Simulation summary

formula, symmetry, case, method, remark, result
MgYIr₄, F4̄3m, -, LDA, -, energy of formation -0.51 eV per atom
Al2Se5, C2/m, -, r2SCAN+D3(BJ), -, volume 24.9 Å³ per atom
Cd2Zn3S2Se3, Imm2, "In substituting for Zn (next to 2 S and 2 Se), 1 in 9", BLYP, doubtful: it includes the strain energy of another functional's geometry, substitution energy 1.22 eV
FrRbSb₃, Fmmm, "P_Sb (site 1 of 2), 1 in 18", HISS, -, calculated widest gap near the Fermi level 0.536 eV; calculated gap between filled and empty levels 0.536 eV
NiCl2, P63mc, "sheet, 2 layers", MS2, -, ionization potential 7.09 eV
(100)-oriented Sc₄TiN₄ surface, I4/m, 3.5 Å film, r²SCAN, -, surface energy 1.83 J/m²
WMn₄Ru, F4̄3m, "Mo_W, 1 in 4", r²SCAN, -, lattice constant a 6.569 Å; mean distance from the doped site to its 16 nearest neighbours 2.756 Å; change in volume per atom -0.018 %
Au3Sb2, Ibam, -, r²SCAN, -, density of states within about 0.4 eV of the Fermi level 0.398 states/eV per atom